{"formula": "LaAg4Ga", "sg": "F-43m", "xc": "r2SCAN", "La 5d orbital occupancy per atom": 2.2, "mean energy of the filled lanthanum 5d states measured from the valence band edge [eV]": -2.74, "La 4f orbital occupancy per atom": 0.2, "mean energy of the filled lanthanum 4f states measured from the valence band edge [eV]": -1.79, "Ag 4d orbital occupancy per atom": 9.8, "mean energy of the filled silver 4d states measured from the valence band edge [eV]": -4.99}
{"formula": "CaScAl", "sg": "P6_3/mmc", "xc": "r2SCAN", "C_abs/V of a small sphere in water (400–700 nm) [μm²/μm³]": 24, "C_abs/V of a small sphere in water (700–1350 nm) [μm²/μm³]": 5.0}
{"formula": "LiYbS2", "sg": "R-3m", "xc": "r2SCAN", "bulk modulus divided by modulus of rigidity": 1.73, "longitudinal sound velocity [km s⁻¹]": 4.18, "shear sound velocity [km s⁻¹]": 2.39, "Debye velocity [km s⁻¹]": 2.65, "Θ_D [K]": 293, "κ_L,min [W/m·K]": 0.68}
{"formula": "Mg8Zr", "sg": "I4/mmm", "xc": "r2SCAN", "DOS at E_F [per eV per atom]": 0.55}
{"formula": "MgZr3Ti2", "sg": "P4/mmm", "xc": "r2SCAN", "V_zz(Mg) [×10²¹ V/m²]": -1.62, "asymmetry parameter of the electric field gradient at Mg": 0.00, "magnitude of the Mg quadrupole coupling constant [MHz]": 7.80, "highest zero-field quadrupole resonance frequency of the Mg nuclei [MHz]": 2.34, "V_zz(Ti) [×10²¹ V/m²]": 0.43, "asymmetry parameter of the electric field gradient at Ti": 0.00}
{"formula": "ZnGa2Te3S", "sg": "P1", "xc": "r²SCAN+rVV10", "magnitude of the S quadrupole coupling constant [MHz]": 16.9, "highest zero-field quadrupole resonance frequency of the S nuclei [MHz]": 8.80}
{"formula": "CrI2", "sg": "C2/m", "measured": "density = 5.196 g/cm³ (monoclinic)", "xc": "r²SCAN+U+rVV10", "shear modulus G [GPa]": 10.0, "modulus of elasticity in tension [GPa]": 25.3, "transverse contraction ratio": 0.26, "ρ_calc [g/cc]": 5.02, "bulk modulus (K) [GPa]": 15.4, "universal anisotropy": 1.9}
{"formula": "Ca2Pd6P", "sg": "C2/m", "xc": "r2SCAN", "real dielectric function ε_1(633 nm)": -2.1, "imaginary relative permittivity (2nk) at 633 nm": 16}
{"formula": "K2MoOCl5", "sg": "I4mm", "xc": "r²SCAN+U+rVV10", "distance to the convex hull [meV/atom]": 22, "ρ_calc [g/cc]": 2.74}
{"formula": "Co3ZnC", "sg": "Pm-3m", "xc": "r2SCAN", "d(log moment)/d(log volume)": 2.40, "bulk modulus (K) [GPa]": 205}
{"formula": "Mg3Ir4Sn", "sg": "Pmmm", "xc": "r2SCAN", "hyperbolic spectral bandwidth Δ(ħω) [eV]": 0.00, "absorptive part ε_2 of the interband dielectric function averaged from 800 to 2500 nm": 15}
{"formula": "Y3RuIr2In2Sn", "sg": "Amm2", "xc": "r2SCAN", "elastic constant C44 [GPa]": 28.4, "elastic constant C55 [GPa]": 54.3, "elastic constant C66 [GPa]": 51.3}
{"formula": "CrMnIr2", "sg": "P4/mmm", "xc": "r2SCAN", "imaginary part of the dielectric constant due to interband transitions at 0.5 eV": 37, "imaginary part of the dielectric constant due to interband transitions at 0.75 eV": 42, "imaginary part of the dielectric constant due to interband transitions at 1 eV": 38, "imaginary part of the dielectric constant due to interband transitions at 1.25 eV": 27, "imaginary part of the dielectric constant due to interband transitions at 1.5 eV": 26, "imaginary part of the dielectric constant due to interband transitions at 2 eV": 36}
{"formula": "Eu2Cu(SO4)2(OH)4", "sg": "P21/c", "xc": "r²SCAN+U", "E_f [eV atom⁻¹]": -1.88}
{"formula": "lead-tin yellow type I (Pb2SnO4)", "sg": "P4_2/mbc", "measured": "refractive index = 2.29 (lead-tin yellow type I, at 589 nm)", "xc": "r²SCAN shifted to the HSE06 gap", "n(0)": 2.17, "high-frequency dielectric constant": 4.72, "refractive index at 589 nm": 2.27, "long-wavelength Δn": 0.017, "refractive-index anisotropy at 589 nm": 0.016, "Abbe coefficient": 15}
{"formula": "Ag2GeO3", "sg": "P212121", "xc": "r2SCAN", "B_0 [GPa]": 89}
{"formula": "Ba4GeN4", "sg": "P-1", "xc": "r2SCAN", "V_zz(Ge) [×10²¹ V/m²]": -3.44, "asymmetry parameter of the electric field gradient at Ge": 0.98, "magnitude of the Ge quadrupole coupling constant [MHz]": 16.3, "highest zero-field quadrupole resonance frequency of the Ge nuclei [MHz]": 2.50}
{"formula": "TlGdTe2", "sg": "R-3m", "xc": "r²SCAN+rVV10", "shortest Gd–Te bond length [Å]": 3.11, "shortest Tl–Te bond length [Å]": 3.44}
{"formula": "C16H26Cl2N2O16", "sg": "P-1", "xc": "r²SCAN+rVV10", "elastic constant C45 [GPa]": 3.4, "elastic constant C46 [GPa]": -2.0, "elastic constant C56 [GPa]": -0.5}
{"formula": "Na2HPO3·5H2O", "sg": "Pmn2_1", "xc": "r²SCAN+rVV10", "Bader volume averaged over Na sites [Å3]": 8.6, "Bader volume averaged over H sites [Å3]": 2.6, "Bader volume averaged over P sites [Å3]": 3.7, "Bader volume averaged over O sites [Å3]": 18.7}
{"formula": "MgZrAu4", "sg": "Cmmm", "xc": "r2SCAN", "V_zz(Mg) [×10²¹ V/m²]": 0.30, "asymmetry parameter of the electric field gradient at Mg": 0.21, "magnitude of the Mg quadrupole coupling constant [MHz]": 1.44, "highest zero-field quadrupole resonance frequency of the Mg nuclei [MHz]": 0.427, "V_zz(Zr) [×10²¹ V/m²]": -3.37, "asymmetry parameter of the electric field gradient at Zr": 0.66}
{"formula": "NbO(N2H6)F5·H2O", "sg": "Pnma", "xc": "r²SCAN+rVV10 shifted to the HSE06 gap", "n(0)": 1.60, "high-frequency dielectric constant": 2.55, "refractive index at 589 nm": 1.61, "long-wavelength Δn": 0.047, "refractive-index anisotropy at 589 nm": 0.051, "Abbe coefficient": 59}
{"formula": "Na2Zn(OH)4", "sg": "P2_1/c", "xc": "r²SCAN shifted to the HSE06 gap", "direct absorption onset at α = 1 μm⁻¹ [eV]": 5.25, "theoretical excess of the optical onset over the energy gap [eV]": 0.04, "direct absorption onset at α = 10 μm⁻¹ [eV]": 5.95, "direct contribution to the absorption coefficient at 589 nm [per μm]": 0.00, "ideal PCE at 0.5 μm absorber thickness (direct transitions only) [%]": 0.0}
{"formula": "Rb3Ac2UTe6", "sg": "C2/m", "xc": "r²SCAN+rVV10", "electron effective mass m_n* (density of states) [mₑ]": 0.76, "CB effective density of states at room temperature [cm^-3]": 1.6e+19, "E(next same-spin CB) − E(lowest CB) [eV]": 0.19, "separation between the spin-up and spin-down conduction band minima [eV]": 0.14, "m_h* [mₑ]": 25, "m_h* (DOS) [mₑ]": 13}